Calculated properties

Calculations on Ti at the coincidence interface of Mo(110) with N-terminated wurtzite AlN(000-1) (substituting on the most open Mo site, one solute atom per 0.84 nm², matched at 6:5 surface cells, rotated by 19.5°, AlN strained by 1.4% and -0.6%) with r2SCAN (remark: not checked against measurements; an idealized interface, with no sites tried inside the AlN) yield a dopant or impurity segregation energy, bulk Mo substitutional site as zero (negative if trapped) of 0.14 eV.